According to DFT (LDA), a bilayer of GaSe-type Ga2SSe (S-Ga-Ga-Se from the bottom) on GaSe-type Ga2SSe (Se-Ga-Ga-S from the bottom) sliding from AbbA BccB to AbbA CaaC stacking (sites lettered from the bottom, anions in capitals) (remark: the same calculation in r2SCAN+rVV10 missed its lab check) has a Frenkel–Kontorova width of a shear-type domain wall of 4.03 nm.

According to optB86b-vdW, R-type (parallel) bilayer GaSe sliding from the AbbA BccB state to the AbbA CaaC state (compressed along the stacking direction at 4 GPa, stacking written bottom first, anions in caps) (remark: the same calculation in r2SCAN+rVV10 missed its lab check; sensitive to the choice of valence shells) has a Frenkel–Kontorova width of a shear-type domain wall of 2.28 nm.

At the optB86b-vdW level, a bilayer of WSSe (S-W-Se from the bottom) on WSSe (Se-W-S from the bottom) sliding from AbA BcB to AbA CaC stacking (at -4% biaxial strain, sites lettered from the bottom, anions in capitals) (remark: the same calculation in r2SCAN+rVV10 missed its lab check; sensitive to the choice of valence shells) shows a Frenkel–Kontorova width of a shear-type domain wall of 4.86 nm.